compound & symmetry & case & method & remark & result \\
\hline
ScV$_2$N$_2$Cl & P$\bar{6}$m2 & - & DFT-PBEsol & - & density 4.875 g/cm³; mean distance to the nearest neighbour 2.061 Å; lattice constant a 3.009 Å; lattice constant c 9.137 Å; mean distance from the Cl site to its 2 nearest neighbours 2.194 Å \\
BaGaGeH & P3m1 & - & DFT-PBEsol & doubtful & mean distance to the nearest neighbour 2.165 Å \\
Ta5VB4 & P-3m1 & - & DFT-PBE & - & net moment 0.00 μB per atom \\
W$_3$SnSSe$_7$ & P3m1 & -2.4% biaxial strain in the (0001) plane & PBE+D3(BJ) & - & lattice constant a 3.223 Å; lattice constant c 26.99 Å; density 8.584 g/cm³; mean distance to the nearest neighbour 2.630 Å; shortest distance from Sn to its first shell of neighbours 3.013 Å; longest distance from Sn to its first shell of neighbours 3.029 Å \\
CsCu$_2$Br$_3$ & Cmcm & -2.4% biaxial strain in the (001) plane & DFT-PBE & - & lowest optical phonon at the zone centre (negative if imaginary) -30.09 cm⁻¹; mean electronic relative permittivity 3.586; long-wavelength refractive index (mean over directions) 1.894 \\
HfZrS2Se2 & P-3m1 & +1% uniaxial strain along [1-100] & DFT-PBE & doubtful: the gap is so narrow that the bands may be crossed or inverted & calculated smallest direct gap 0.585 eV \\
NaSnP & P6$_3$mc & - & PBE+D3(BJ) & - & energy of formation -0.34 eV per atom \\
MoSeTe & P3m1 & +1.5% biaxial strain in the (0001) plane & r2SCAN+rVV10 & - & calculated band gap 0.44 eV \\
Nb4CN3 & Cmmm & +2.25% shear strain between [001] and [010] & DFT-PBE & - & density of states within about 0.2 eV of the Fermi level 0.412 states/eV per atom; energy relative to the unstrained cell 2.157 meV/atom; shear stress 2.728 GPa \\
LaTa$_3$O$_9$ & C2/m & -1.6% uniaxial strain along [001] & SevenNet-0 (machine-learned potential) & - & energy relative to the unstrained cell 1.823 meV/atom; uniaxial stress, positive in tension -2.478 GPa \\
Sr3CdFe2O6 & C2/m & +1.6% biaxial strain in the (100) plane, other dimensions held & DFT-PBE & - & net moment 0.56 μB per atom \\
BiMn2ScO6 & R3 & - & LDA+U & - & largest spin moment on one atom 4.347 μB \\
ScGaO$_3$ & C2/m & - & SevenNet-0 (machine-learned potential) & without LO-TO splitting & top optical phonon 689 cm⁻¹ \\
Fe$_{14}$CoNi & Cmmm & -1% biaxial strain in the (001) plane & EAM (force field) & - & energy relative to the unstrained cell 2.512 meV/atom; mean in-plane stress, positive in tension -3.528 GPa \\
SnGeSe2 & - & sheet & DFT-PBE & doubtful & electron affinity 3.36 eV \\
AuCu9Ga2 & P3m1 & +1.6% biaxial strain in the (0001) plane, other dimensions held & DFT-PBE & doubtful & density of states within about 0.4 eV of the Fermi level 0.326 states/eV per atom; energy relative to the unstrained cell 5.090 meV/atom \\